According to DFT (r2SCAN), rhombohedral FeAlB2O6 (space group R-3) (start: r²SCAN) has a r²SCAN bandgap before the G₀W₀ correction of 1.91 eV.

According to DFT (r2SCAN), rhombohedral VTiO3 (space group R-3) (start: r²SCAN) has a r²SCAN bandgap before the G₀W₀ correction of 0.75 eV.

At the DFT (r2SCAN) level, orthorhombic FeSbO4 (space group Cmmm) (start: r²SCAN) shows a r²SCAN bandgap before the G₀W₀ correction of 1.59 eV.

According to DFT (r2SCAN), orthorhombic TiCoCs4O6 (space group Amm2) (start: r²SCAN) has a r²SCAN bandgap before the G₀W₀ correction of 1.33 eV.